Simulation summary

With RPBE, we obtain for diffusion of the pair of substitutional Mo and a vacancy on Ti sites along the (011) twin boundary in C54 TiSi2 (with a the shortest axis and c the longest) (remark: not checked against measurements) a segregation energy relative to the same defect in bulk TiSi2 (negative = favourable) of -0.33 eV.